First-principles data

Within PBE0, ordered LiBa₀.₅Sr₀.₅As in No. 164 (using the Li₂BaSrP₂ cell parameters) is found to have a calculated Eg of 2.17 eV.
Na₄BaAs₂ in No. 166 was studied in SG4, where its calculated Eg equals 0.53 eV.
Within PBEsol, TmBi2Se4Br in P4/mmm is found to have a calculated Eg of 0.00 eV.
In2Al3P2Sb3 in R3m (at 1 GPa) was studied in HSE06, where its calculated Eg equals 0.51 eV.
gallium(III) sulfide in No. 44 was studied in PBEsol, where its calculated Eg equals 1.37 eV. In experiments on Ga2S3 (Cc), the band gap is 3.4 eV.
CoAg₃C₆N₆ in No. 162 was studied in HSE06, where its calculated Eg equals 4.87 eV.
ZrTiN2 in P4/mmm was studied in HSE06, where its calculated Eg equals 0.00 eV.
Co2Sn2Si in P-3m1 was studied in HSE06, where its calculated Eg equals 0.00 eV.
Within r²SCAN, ordered Mg₀.₅Zn₀.₅Te in No. 26 is found to have a calculated Eg of 2.17 eV.
Within PBEsol, InGa₅P₆ in No. 156 is found to have a calculated Eg of 0.84 eV.
Ti₂IrRh in No. 225 was studied in r²SCAN+D3(BJ)-ATM, where its calculated Eg equals 0.00 eV.
fluorite-type mercuric fluoride was studied in B3LYP, where its calculated Eg equals 2.98 eV.